Calculated properties

Task: estimate the GGA-PBEsol result for In₂GaAlSe₆ (Cm).
Answer: directional harmonic mean hole mass ⟨1/mh*⟩⁻¹ 0.693 m_e

Task: estimate the PW91 result for SbAl₂NP₂ (I4̄m2) (remark: doubtful).
Answer: DOS within ~0.2 eV of EF 0.233 states/eV per atom

Q: What does GGA-PBE give for Ga₂PSb (P4̄m2) ((001) biaxial strain, ε = -2.4%)?
A: The volume is 24.4 Å3/atom.

Task: estimate the HSE06@PBE result for Ge3Si3N8 (Pm) (+0.5% uniaxial strain along [100]).
Answer: theoretical Eg 4.58 eV

Task: estimate the GGA-PBEsol result for MgHfO₃ (R3c).
Answer: ρ 7.349 g/cm^3, ⟨dNN⟩ 2.032 Å, unit cell dimension a 5.263 Å, c-axis lattice parameter 14.18 Å and mean distance d_avg of the 6 nearest atoms from the Hf site 2.093 Å

Q: What does PBE+D3(BJ) give for Ga4Se3S (P3m1) (-1% uniaxial strain along [1-100])?
A: The theoretical Eg is 0.99 eV.

Q: What does PBE0 give for Mo₂SSe₃ (P3m1)?
A: The theoretical Eg is 1.84 eV.

Q: What does r²SCAN give for PtAl (R-3m)?
A: The DOS within ~0.2 eV of EF is 0.245 states/eV per atom and the average electron speed at the Fermi level is 10.56 10⁵ m/s.

Q: What does GGA-PBEsol give for IrCo₇ (P6̄m2)?
A: The heat of formation is 0.06 eV atom⁻¹.

Task: estimate the GGA-PBEsol result for BaCaHf₂O₆ (Pm) (constrained to the BaCaTi₂O₆ lattice).
Answer: me* 0.52 m_e

Q: What does GGA-PBEsol give for GaAlO₃ (R3m)?
A: The unit cell dimension a is 3.087 Å, the c-axis lattice parameter is 35.27 Å, the ρ is 4.953 g/cm^3 and the ⟨dNN⟩ is 1.902 Å.

Q: What does WC give for ScInGa₂O₆ (R3)?
A: The theoretical Eg is 2.75 eV.